{"formula": "A15 Mo3Al", "sg": "Pm-3n", "case": "Sc substituting for Al, 1 in 8", "xc": "PBEsol", "density of states within about 0.4 eV of the Fermi level [states/eV per atom]": 0.458}
{"formula": "monoclinic Ti4Nb2CN5", "sg": "C2/m", "xc": "PBEsol", "density of states within about 0.4 eV of the Fermi level [states/eV per atom]": 0.396, "shear modulus (Hill average) [GPa]": 193.4, "Young's modulus (Hill average) [GPa]": 479.2, "Poisson's ratio (Hill average)": 0.239, "longitudinal speed of sound in a polycrystal [km/s]": 9.330, "transverse speed of sound in a polycrystal [km/s]": 5.464}
{"formula": "monoclinic Pd6AuSb2", "sg": "C2/m", "case": "neutral vacant Pd site (Va_{Pd}) (next to 1 Au, 8 Pd and 3 Sb), 36-atom supercell", "xc": "HSE06", "density of states within about 0.4 eV of the Fermi level [states/eV per atom]": 0.342}
{"formula": "tetragonal ordered ScRu2Ga0.5Al0.5", "sg": "P4/mmm", "case": "neutral Ga-on-Al antisite defect (Ga_{Al}), 32-atom supercell", "xc": "HSEsol", "density of states within about 0.4 eV of the Fermi level [states/eV per atom]": 0.738}
{"formula": "SrNiGe3", "sg": "I4mm", "xc": "HSE06", "density of states within about 0.4 eV of the Fermi level [states/eV per atom]": 0.277}
{"formula": "VRh", "sg": "P4/mmm", "case": "Ge substituting for Rh, 1 in 16", "xc": "r2SCAN", "density of states within about 0.4 eV of the Fermi level [states/eV per atom]": 0.956}
{"formula": "CaIrNi", "sg": "C2/m", "xc": "vdW-DF-cx", "density of states within about 0.4 eV of the Fermi level [states/eV per atom]": 0.764}
{"formula": "orthorhombic La2GaSi3", "sg": "Fmmm", "xc": "r2SCAN", "density of states within about 0.4 eV of the Fermi level [states/eV per atom]": 0.567}
{"formula": "orthorhombic W3Ru3Pt2", "sg": "Pmmm", "case": "neutral Pt-on-W antisite defect (Pt_{W}) (next to 4 Pt, 4 Ru and 4 W), 32-atom supercell", "xc": "r2SCAN", "density of states within about 0.4 eV of the Fermi level [states/eV per atom]": 0.598}
{"formula": "TiV2Ru", "sg": "F-43m", "xc": "HSEsol", "density of states within about 0.4 eV of the Fermi level [states/eV per atom]": 0.934}
{"formula": "tetragonal SrRu2Ge2", "sg": "I4/mmm", "xc": "HSEsol", "density of states within about 0.4 eV of the Fermi level [states/eV per atom]": 0.214}
{"formula": "tetragonal Ge6Si3C", "sg": "I-4m2", "xc": "GFN1-xTB (tight binding)", "density of states within about 0.4 eV of the Fermi level [states/eV per atom]": 0.089}